Computed values

1. Ni₂Sn₅ (C2/c): DFT-r2SCAN reflectance at 450 nm 65 %, reflectance at 550 nm 67 %, reflectance at 633 nm 70 %, reflectance at 650 nm 70 %
2. MgNi3Rh3P4 (P-6m2): DFT-r2SCAN reflectance at 450 nm 46 %, reflectance at 550 nm 48 %, reflectance at 633 nm 47 %, reflectance at 650 nm 48 %
3. ScMg₂Pt₂ (Pmmn): DFT-r2SCAN reflectance at 450 nm 38 %, reflectance at 550 nm 61 %, reflectance at 633 nm 67 %, reflectance at 650 nm 67 %
4. FeAu₂ (I4/mmm): DFT-r2SCAN reflectance at 450 nm 63 %, reflectance at 550 nm 60 %, reflectance at 633 nm 66 %, reflectance at 650 nm 66 %
5. WMo₂Fe (Cmmm): DFT-r2SCAN reflectance at 450 nm 56 %, reflectance at 550 nm 58 %, reflectance at 633 nm 61 %, reflectance at 650 nm 61 %
6. SrY₂Mg₃ (P4/mmm): DFT-r2SCAN reflectance at 450 nm 50 %, reflectance at 550 nm 51 %, reflectance at 633 nm 52 %, reflectance at 650 nm 53 %
7. PtIn7GeO8 (F-43m): DFT-r2SCAN reflectance at 450 nm 27 %, reflectance at 550 nm 28 %, reflectance at 633 nm 32 %, reflectance at 650 nm 31 %
8. Mg₂Rh₂In₃ (C2/m): DFT-r2SCAN reflectance at 450 nm 51 %, reflectance at 550 nm 52 %, reflectance at 633 nm 54 %, reflectance at 650 nm 54 %
9. Y₂Ir₃PdSi₄ (P4̄m2): DFT-r2SCAN reflectance at 450 nm 41 %, reflectance at 550 nm 52 %, reflectance at 633 nm 58 %, reflectance at 650 nm 59 %
10. YRhZnSi₂ (I4̄m2): DFT-r2SCAN reflectance at 450 nm 43 %, reflectance at 550 nm 48 %, reflectance at 633 nm 47 %, reflectance at 650 nm 46 %
11. YbPdGa₂ (Cmcm): DFT-r2SCAN reflectance at 450 nm 51 %, reflectance at 550 nm 54 %, reflectance at 633 nm 58 %, reflectance at 650 nm 58 %
12. La2Ni4InSn3 (P-4m2): DFT-r2SCAN reflectance at 450 nm 40 %, reflectance at 550 nm 43 %, reflectance at 633 nm 48 %, reflectance at 650 nm 49 %
13. Ca2MgNi4Ge3 (P-4m2): DFT-r2SCAN reflectance at 450 nm 47 %, reflectance at 550 nm 58 %, reflectance at 633 nm 64 %, reflectance at 650 nm 63 %
14. Sr₂MgPd₄P₃ (P4̄m2): DFT-r2SCAN reflectance at 450 nm 28 %, reflectance at 550 nm 51 %, reflectance at 633 nm 52 %, reflectance at 650 nm 51 %
15. La4Co3Al16 (P4/mmm): DFT-r2SCAN reflectance at 450 nm 56 %, reflectance at 550 nm 57 %, reflectance at 633 nm 54 %, reflectance at 650 nm 54 %
16. Y₄IrAg₃ (P4/mmm): DFT-r2SCAN reflectance at 450 nm 36 %, reflectance at 550 nm 39 %, reflectance at 633 nm 51 %, reflectance at 650 nm 52 %
17. CrMnCo₂ (P4/mmm): DFT-r2SCAN reflectance at 450 nm 57 %, reflectance at 550 nm 54 %, reflectance at 633 nm 49 %, reflectance at 650 nm 49 %
18. Nb3V3Rh2 (R32): DFT-r2SCAN reflectance at 450 nm 63 %, reflectance at 550 nm 70 %, reflectance at 633 nm 69 %, reflectance at 650 nm 69 %
19. Ni₃Ir (Pmm2): DFT-r2SCAN reflectance at 450 nm 68 %, reflectance at 550 nm 69 %, reflectance at 633 nm 70 %, reflectance at 650 nm 70 %
20. Ba₂PdAu₃In₄ (P4̄m2): DFT-r2SCAN reflectance at 450 nm 54 %, reflectance at 550 nm 68 %, reflectance at 633 nm 72 %, reflectance at 650 nm 72 %
21. ZrPdAgZn (F4̄3m): DFT-r2SCAN reflectance at 450 nm 38 %, reflectance at 550 nm 46 %, reflectance at 633 nm 39 %, reflectance at 650 nm 39 %
22. Ba₂AuZn₄Al₃ (P4̄m2): DFT-r2SCAN reflectance at 450 nm 52 %, reflectance at 550 nm 58 %, reflectance at 633 nm 63 %, reflectance at 650 nm 63 %
23. Te₃Se (Cmmm): r2SCAN+rVV10 reflectance at 450 nm 95 %, reflectance at 550 nm 96 %, reflectance at 633 nm 96 %, reflectance at 650 nm 96 %
24. La₃AgAl₃Si₂ (P6̄2m): DFT-r2SCAN reflectance at 450 nm 55 %, reflectance at 550 nm 60 %, reflectance at 633 nm 57 %, reflectance at 650 nm 57 %